First-principles data

crystal	symmetry	theory	result
Pd6AgAl	P4/mmm, tetragonal	r²SCAN	computed bandgap 0.00 eV
LaScO3	P63/mmc, hexagonal	r²SCAN	formation energy -3.73 eV/atom
NiRhIr	Imm2	r²SCAN	bandgap calculated with spin–orbit coupling (SOC) 0.00 eV
Ni(VO)2(PO4)2	P21/c	r²SCAN+U	C44 74.2 GPa; C55 51.6 GPa; C66 65.6 GPa; C15 16.9 GPa; C25 1.0 GPa; C35 1.4 GPa
CuFeI2Br2	P1, triclinic	r²SCAN+U+rVV10	mean atoms-in-molecules (AIM) basin volume for Cu 15.7 Å3; mean atoms-in-molecules (AIM) basin volume for Fe 13.6 Å3; mean atoms-in-molecules (AIM) basin volume for I 43.7 Å3; mean atoms-in-molecules (AIM) basin volume for Br 36.4 Å3
BaSbO2Cl	Cmcm, orthorhombic	r²SCAN	mean atoms-in-molecules (AIM) basin volume for Ba 24.7 Å3; mean atoms-in-molecules (AIM) basin volume for Sb 20.3 Å3; mean atoms-in-molecules (AIM) basin volume for O 14.7 Å3; mean atoms-in-molecules (AIM) basin volume for Cl 30.8 Å3
EuLu2Se4	Pnma, orthorhombic	r²SCAN+U	average spin moment per Eu atom including induced moments 6.98 Bohr magnetons
CsLiNpCl6	P-31c, trigonal	r²SCAN+rVV10	electron DOS mass mde 19 mₑ; CB effective density of states at 300 K 2.2e+21 cm^-3; spacing of the two lowest conduction bands in the spin channel of the CBM 0.00 eV; spin splitting between the conduction band edges 0.48 eV; hole density-of-states effective mass 26 mₑ; VB effective density of states at 300 K 3.4e+21 cm^-3
ZrPdAu4	C2/m	r²SCAN	resistivity–mean free path product along the worst axis 25.5 ×10⁻¹⁶ Ω m²
Ca2AlTiSi2O9F	P1	r²SCAN	average net Bader charge per Ca atom 1.64 e; average net Bader charge per Al atom 2.61 e; average net Bader charge per Ti atom 2.38 e; average net Bader charge per Si atom 3.31 e; average net Bader charge per O atom -1.56 e; average net Bader charge per F atom -0.86 e
C12H14Cl4N4O2Pt	P-1, triclinic	r²SCAN+rVV10	C44 6.1 GPa; C55 14.4 GPa; C66 11.9 GPa; C14 -6.4 GPa; C15 -18.2 GPa; C16 20.0 GPa
MgCl2·12H2O	P21/c, monoclinic	r²SCAN+SOC	spin-orbit-induced spin splitting in the valence band 0.00 meV; valence-band linear Rashba/Dresselhaus spin-splitting coefficient 0.00 eV Å; SOC-induced conduction-band spin splitting 0.00 meV; spin-splitting coefficient α for conduction electrons 0.00 eV Å